DFT results

With DFT (r2SCAN), we obtain for IrLaSb₃ (space group Pbcm) a mean atomic volume of 25.8 Å^3/atom. With r2SCAN+U, we obtain for NiTiB₂O₆ (space group R-3) (temperature: 300) a four-phonon contribution to the total scattering rate of heat-carrying phonons at 300 K (BTE, r2SCAN+U) of 3.7 % and a r2SCAN+U BTE phonon MFP at 50% thermal conductivity accumulation at 300 K of 30.9 nm. With linear response in LDA, we obtain for Zr₂H₃S₂ (space group R3m) a largest Stoner product of 0.62. Calculations on Ta₂LaO₅N (space group P4/mmm) with DFT (r2SCAN) yield a D_calc of 7.87 g/cm3 and a signed distance to the hull of all other phases (positive above) of 101 meV per atom. Calculations on ZrThTe₆ (space group Pm) with r2SCAN+D4 yield a mean atomic volume of 33.4 Å^3/atom. Calculations on Cu3Au3Nb2Se8 (space group R3m) with hybrid DFT (HSE06) yield a theoretical lowest direct bandgap of 1.83 eV, a D_calc of 6.39 g/cm3 and a signed distance to the hull of all other phases (positive above) of 11 meV per atom. With r2SCAN, for the best-conducting or the mean polarisation, we obtain for Hf₁₂Mg₃YC₄N₁₂ (space group R-3m) a lowest plasmon energy (best-conducting or mean polarization) of 2.00 eV. Calculations on Ti₂Tl₂O₇ (space group P2₁) with DFT (r2SCAN) yield a D_calc of 7.83 g/cm3, a signed distance to the hull of all other phases (positive above) of 84 meV per atom and an energy of cohesion of 5.13 eV atom⁻¹. With hybrid DFT (HSE06), we obtain for ordered CdSnSb₁.₅P₀.₅ (space group C2) a theoretical lowest direct bandgap of 0.35 eV. Calculations on SrCa4SnSi2O8I4 (space group P1) with DFT (r2SCAN) yield an E_f of -2.68 eV atom⁻¹. With G0W0@r2SCAN, with spin-orbit coupling where it matters, at 300 K, we obtain for GaInZnGeAs₄ (space group Pc) a conduction-band density of states mass from G₀W₀ of 0.05 m₀. Calculations on V₂Ba₂O₅ (space group P4/mmm) with r2SCAN, from the optical spectrum yield a ħω_p (Drude) of 2.61 eV. With DFT (r2SCAN), we obtain for BaC6 (space group P63/mmc) a mean atomic volume of 12.2 Å^3/atom. Calculations on AlGa₂O₄ (space group R3m) with hybrid DFT (HSE06) yield a theoretical electronic band gap of 3.11 eV. Calculations on HgFe₂O₄ (mercury ferrite) (space group Fd-3m) (temperature: 300, grain: 50) with r2SCAN+U yield a four-phonon contribution to the total scattering rate of heat-carrying phonons at 300 K (BTE, r2SCAN+U) of 13.4 %, a r2SCAN+U BTE phonon MFP at 50% thermal conductivity accumulation at 300 K of 6.2 nm and a ratio of polycrystalline (50 nm grains) to single-crystal lattice thermal conductivity at 300 K in r2SCAN+U of 75 %. Calculations on Ti₅HfN₆ (space group C2/m) with phonons alone in r2SCAN, at 300 K yield an electron λ_mfp(300 K) of 3.4 nm. With DFT (r2SCAN), we obtain for AlCu₂LiS₄ (space group I-4) a mean atomic volume of 18.6 Å^3/atom. With r2SCAN+rVV10, we obtain for SnCdAsP(0 1 3) surface (space group I2₁2₁2₁) an ionization potential of 5.01 eV. Calculations on ZnPd₃Ca₂ (space group R-3m) (spin-orbit: if heavy) with phonons alone in r2SCAN, at 300 K yield a ρph(300 K) from r2SCAN with any SOC correction of 10.18 uOhm cm and an electronic mean free path ℓ at T = 300 K from r²SCAN, with any spin–orbit coupling correction included of 19.2 nm. With r2SCAN+rVV10, we obtain for GaHgCsTe₃ (space group C2/c) (temperature: 300) a LTC in the direction of easiest heat flow at 300 K from the phonon Boltzmann equation at the r2SCAN level of 0.36 W/m-K, an isotropic average of the lattice thermal conductivity tensor at 300 K without isotopic disorder (phonon Boltzmann equation, r2SCAN meta-GGA) of 0.30 W/m-K, a 4ph scattering rate Γ_4ph normalised by the total rate for heat-carrying modes at 300 K (BTE with r2SCAN force constants) of 24.2 %, a thermal-conductivity-weighted median phonon mean free path at 300 K from r2SCAN BTE calculations of 5.5 nm, a r2SCAN-BTE κl ∥ a at 300 K of 0.36 W/m-K and a component of the lattice thermal conductivity tensor along b at 300 K (DFT-r2SCAN, BTE) of 0.36 W/m-K. With DFT (r2SCAN), we obtain for RbZnBrCl2 (space group Pnma) a mean atomic volume of 30.4 Å^3/atom. With HSE06+D3, we obtain for BiSb₃As₆ (space group R3m) an E_f of 0.01 eV atom⁻¹. As measured, BaN2 (C2/c) has a formation enthalpy of -172 kJ/mol. Calculations on BaN₂ (barium pernitride) (space group C2/c) with r2SCAN+rVV10 yield an E_f of -0.76 eV atom⁻¹. Calculations on Pd₂Te₃ (space group R-3m) with r2SCAN+rVV10 yield an E_f of -0.34 eV atom⁻¹. With r2SCAN+rVV10, we obtain for GaRbTe₂ (space group C2/c) an E_f of -0.81 eV atom⁻¹. With DFT (r2SCAN), we obtain for Mg3MoB8 (space group P6/mmm) a theoretical electronic band gap of 0.00 eV. With hybrid DFT (HSE06), we obtain for CoFe₂As₂P₄ (space group P-1) (wavelength: 248) a n(248 nm, HSE06) of 3.43 and a birefringence Δn (λ = 248 nm, HSE06 bands) of 0.544. With r2SCAN+rVV10, we obtain for Hg₅Ag₂GeS₈ (space group I-4m2) a D_calc of 6.58 g/cm3, a signed distance to the hull of all other phases (positive above) of 76 meV per atom and an energy of cohesion of 2.61 eV atom⁻¹. Calculations on Ca₄GeTe₅ (space group R-3m) with r2SCANh yield a theoretical electronic band gap of 2.30 eV. With r2SCAN+U, we obtain for NiMg₂O₃ (space group P-3m1) a mean atomic volume of 9.2 Å^3/atom. Calculations on Zn₄HgBa (space group P6/mmm) (no spin) with DFT (r2SCAN) yield a mean atomic volume of 22.2 Å^3/atom. Calculations on Rb₄TeO₅ (space group P-1) with DFT (r2SCAN) yield a theoretical electronic band gap of 2.23 eV.